Calculations on InBN2 in P-4m2 (-3% biaxial strain in the (001) plane) with PBE+D3 yield an energy relative to the unstrained structure of 22.50 meV per atom and a ⟨σ∥⟩ (tension positive) of -12.28 GPa.

With non-SCC DFTB (tight binding), we obtain for boron nitride (BN) in F-43m (uniaxial [110] strain of -3%, laterally clamped) an energy relative to the unstrained structure of 13.32 meV per atom and a tension-positive uniaxial stress of -23.60 GPa.

Calculations on zinc-blende boron monophosphide in F-43m (uniaxial [111] strain of -3%, laterally clamped) with PBEsol yield an energy relative to the unstrained structure of 15.15 meV per atom and a tension-positive uniaxial stress of -13.57 GPa.

Calculations on potassium bromoplatinite (K2PtBr4) in P4/mmm (biaxial ε∥ = -2%, (001) plane) with r2SCAN yield an energy relative to the unstrained structure of 3.030 meV per atom and a ⟨σ∥⟩ (tension positive) of -0.707 GPa.

With r2SCAN, we obtain for gallium(III) antimonide-I (biaxial ε∥ = +1%, (001) plane) an energy relative to the unstrained structure of 1.647 meV per atom and a ⟨σ∥⟩ (tension positive) of 0.898 GPa.

With PET-OMAD-S+D3(BJ) (machine-learned potential), we obtain for ordered Sn0.5Ge0.5O2 in I-4m2 (biaxial ε∥ = -4.5%, (100) plane) an energy relative to the unstrained structure of 55.36 meV per atom and a ⟨σ∥⟩ (tension positive) of -17.68 GPa.

With PET-OMat-S (machine-learned potential), we obtain for L12 trinickel silicide ([110] axis strained uniaxially by -2.4%) an energy relative to the unstrained structure of 6.227 meV per atom and a tension-positive uniaxial stress of -7.985 GPa.

With SevenNet-0 (machine-learned potential), we obtain for CaC2-type lanthanum carbide (biaxial ε∥ = -1%, (001) plane) an energy relative to the unstrained structure of 2.186 meV per atom and a ⟨σ∥⟩ (tension positive) of -2.085 GPa.

Calculations on AlBN2 in P-4m2 (biaxial ε∥ = +4.5%, (001) plane) with LDA yield an energy relative to the unstrained structure of 46.70 meV per atom and a ⟨σ∥⟩ (tension positive) of 19.57 GPa.

Calculations on CaCd2P2 in P-3m1 (-1.2% biaxial strain in the (0001) plane) with LDA yield an energy relative to the unstrained structure of 3.293 meV per atom and a ⟨σ∥⟩ (tension positive) of -2.021 GPa.

With PET-MAD-S 1.6 (machine-learned potential), we obtain for B2 CoAl in Pm-3m (+0.75% biaxial strain in the (111) plane) an energy relative to the unstrained structure of 1.575 meV per atom and a ⟨σ∥⟩ (tension positive) of 2.958 GPa.

Calculations on CsBr2F in P4/mmm (+3% biaxial strain in the (001) plane) with WC yield an energy relative to the unstrained structure of 4.960 meV per atom and a ⟨σ∥⟩ (tension positive) of 0.661 GPa.

Calculations on B1 scandium(III) nitride (biaxial ε∥ = +0.75%, (001) plane) with r2SCAN yield an energy relative to the unstrained structure of 1.825 meV per atom and a ⟨σ∥⟩ (tension positive) of 3.356 GPa.

With PET-OMat-S (machine-learned potential), we obtain for ordered Mg0.5Hg0.5S in P-4m2 (biaxial ε∥ = +2%, (001) plane) an energy relative to the unstrained structure of 2.568 meV per atom and a ⟨σ∥⟩ (tension positive) of 0.824 GPa.

With rigid-ion Morse (force field), we obtain for ZnAl2O4 spinel in Fd-3m (+1.6% uniaxial strain along [001]) an energy relative to the unstrained structure of 1.036 meV per atom and a tension-positive uniaxial stress of 2.263 GPa.

With MACE-MPA-0 (machine-learned potential), we obtain for YNi2B2C in I4/mmm (-3% biaxial strain in the (001) plane, other dimensions held) an energy relative to the unstrained structure of 29.13 meV per atom and a ⟨σ∥⟩ (tension positive) of -15.64 GPa.

Calculations on zinc germanium dinitride (ZnGeN2) in R-3m (biaxial ε∥ = -1.2%, (0001) plane) with PET-OMat-S (machine-learned potential) yield an energy relative to the unstrained structure of 4.504 meV per atom and a ⟨σ∥⟩ (tension positive) of -6.285 GPa.

With CHGNet 0.3.0 (machine-learned potential), we obtain for body-centered cubic elemental tantalum (biaxial ε∥ = -0.5%, (001) plane) an energy relative to the unstrained structure of 0.315 meV per atom and a ⟨σ∥⟩ (tension positive) of -0.547 GPa.

With PBEsol, we obtain for zinc-blende AlAs in F-43m (+1.6% uniaxial strain along [001], other dimensions held) an energy relative to the unstrained structure of 1.893 meV per atom and a tension-positive uniaxial stress of 1.706 GPa.

With WC, we obtain for magnesium germanium nitride (MgGeN2) in P3m1 (biaxial ε∥ = +1.6%, (0001) plane) an energy relative to the unstrained structure of 5.323 meV per atom and a ⟨σ∥⟩ (tension positive) of 4.691 GPa.

Calculations on perovskite CMgNi3 (-3% biaxial strain in (001), no Poisson relaxation) with MACE-MPA-0 (machine-learned potential) yield an energy relative to the unstrained structure of 27.44 meV per atom and a ⟨σ∥⟩ (tension positive) of -14.20 GPa.

Calculations on GaAlPSb in Pmm2 (-3.6% uniaxial strain along [010]) with PBE+D3(BJ) yield an energy relative to the unstrained structure of 11.01 meV per atom and a tension-positive uniaxial stress of -4.065 GPa.

Calculations on hexagonal close-packed elemental magnesium (+4.5% biaxial strain in (10-10), no Poisson relaxation) with EAM (force field) yield an energy relative to the unstrained structure of 24.30 meV per atom and a ⟨σ∥⟩ (tension positive) of 3.280 GPa.

With PBE, we obtain for C2SiTi in P-4m2 (biaxial ε∥ = -1%, (110) plane) an energy relative to the unstrained structure of 1.788 meV per atom and a ⟨σ∥⟩ (tension positive) of -2.463 GPa.